| Formula | System | Method | Remark | Base-10 logarithm of the relative uptake rate on bare silicon versus Si3N4 at 400 °C |
|---|---|---|---|---|
| bare Si(100), with buckled dimers (p(2×2)) versus amorphous Si3N4 with 4.3 NH2 and 4.3 NH per nm² | initial uptake of BCl3 with no inhibitor, at 10 Pa precursor | transition-state theory on r2SCAN+rVV10 (no better than guessing on published processes) | this method missed its lab check on sticking probabilities; first steps on ideal surfaces, not a film's selectivity; one patch of a glass that a learned potential made; the slab has a lower form; this approach missed its lab check on selectivity; uptake on bare Si may be too high | -0.1 |